Calculated properties

According to HSE06, the F-As pair (F_O–As_Si) in alpha-quartz silica (space group P3₂21, #154) (charge -1, spin 1/2, about C1 symmetry, nucleus: F with 1 Si at 1.58 Å, part of the defect, 2.83 Å from the atom with the most spin) (remark: this charge is never the stable one; in a test radical the isotropic part was over 25% off the all-electron value) has an isotropic ¹⁹F hyperfine coupling a of 159 MHz and an axial ¹⁹F hyperfine coupling b (A∥ = a + 2b) of 13.4 MHz.

At the r²SCAN on HSE06 geometries level, the F-vacancy pair (Fᵢ–V_Si) in diamond cubic silicon (space group Fd3̄m, #227) (charge -1, spin 1, about C3v symmetry, nucleus: F with 1 Si at 1.63 Å, part of the defect, 2.82 Å from the atom with the most spin) (remark: rough, as it's sensitive to the k-mesh; in a test radical the isotropic part was over 25% off the all-electron value) shows an isotropic ¹⁹F hyperfine coupling a of 29.2 MHz and an axial ¹⁹F hyperfine coupling b (A∥ = a + 2b) of -6.39 MHz.

According to r²SCAN on HSE06 geometries, the F-F pair (Fᵢ–F_O) in InGaZnO₄ (IGZO) (space group P2/m, #10) (Ga and Zn ordered in rows, charge +2, spin 1, on the O site with 2 Ga and 2 Zn at a mean 1.99 Å, about C1 symmetry, nucleus: F with 1 Ga at 1.84 Å, part of the defect, 5.86 Å from the atom with the most spin) (remark: the defect's images may have set the spin's place; in a test radical the isotropic part was over 25% off the all-electron value) has an isotropic ¹⁹F hyperfine coupling a of 0.05 MHz and an axial ¹⁹F hyperfine coupling b (A∥ = a + 2b) of -0.99 MHz.

According to HSE06, the F-C pair (Fᵢ–C_O) in monoclinic hafnium oxide (space group P2₁/c, #14) (charge 0, spin 1/2, on the O site with 3 Hf at a mean 2.08 Å, about C1 symmetry, nucleus: F with 3 Hf at 2.17 to 2.45 Å and 1 O at 2.48 Å, part of the defect, 2.53 Å from the atom with the most spin) (remark: a lower, rearranged state exists; in a test radical the isotropic part was over 25% off the all-electron value) has an isotropic ¹⁹F hyperfine coupling a of 151 MHz and an axial ¹⁹F hyperfine coupling b (A∥ = a + 2b) of 35.0 MHz.

At the DD-PBE0 on HSE06 geometries level, the vacancy-F pair (V_Si–F_C) in 4H-silicon carbide (4H polytype, charge +2, spin 3/2, on the hexagonal site of Si and the quasi-cubic site of C, about Cs symmetry, nucleus: F with 2 Si at 1.89 to 1.90 Å, part of the defect, 3.29 Å from the atom with the most spin) (remark: a state with opposed spins is lower; not HSE06's ground state) shows an isotropic ¹⁹F hyperfine coupling a of 4.14 MHz, an axial ¹⁹F hyperfine coupling b (A∥ = a + 2b) of 4.33 MHz and a net spin on the atom (in its Voronoi cell) of 0.023 electrons.

At the PBEsol on HSE06 geometries level, the F-vacancy pair (Fᵢ–V_Ga) in wurtzite gallium nitride (charge +1, spin 3/2, about C3v symmetry, nucleus: F with 1 N at 1.46 Å, part of the defect, 2.58 Å from the atom with the most spin) (remark: a state with opposed spins is lower; the ground state is unsure; in a test radical the isotropic part was over 25% off the all-electron value) shows an isotropic ¹⁹F hyperfine coupling a of 155 MHz and an axial ¹⁹F hyperfine coupling b (A∥ = a + 2b) of -16.0 MHz.

According to DD-PBE0 on HSE06 geometries, F on C's site in C (space group Fd-3m) (charge +2, spin 1/2, about C3v symmetry, nucleus: F with 1 C at 1.46 Å, part of the defect, 1.95 Å from the atom with the most spin) has an isotropic ¹⁹F hyperfine coupling a of 3102 MHz, an axial ¹⁹F hyperfine coupling b (A∥ = a + 2b) of 11.1 MHz and a net spin on the atom (in its Voronoi cell) of 0.065 electrons.

According to HSE06, the H-F pair (Hᵢ–F_O) in baddeleyite (zirconia) (charge +1, spin 1/2, on the O site with 3 Zr at a mean 2.09 Å, about C1 symmetry, nucleus: F with 3 Zr at 2.21 to 2.29 Å, 1 H at 2.31 Å and 1 O at 2.49 Å, part of the defect, 2.23 Å from the atom with the most spin) (remark: this charge is never the stable one; in a test radical the isotropic part was over 25% off the all-electron value) has an isotropic ¹⁹F hyperfine coupling a of -1.53 MHz and an axial ¹⁹F hyperfine coupling b (A∥ = a + 2b) of 4.14 MHz.